First-principles data

| Compound | System | Functional | Remark | Energy of charge state q minus the mean energy of states q−1 and q+1 (q is never stable when positive) [eV] |
|---|---|---|---|---|
| InGaZnO4 in the amorphous state | O vacancy (charge +1; the missing O was bonded to 3 In and 1 Ga; nearest metals In at 2.1 Å, In at 2.3 Å, Ga at 2.3 Å, In at 2.5 Å and Ga at 3.4 Å) | HSE06 | not checked against measurements; a learned potential made the glass; it may ionize in a larger cell | 0.29 |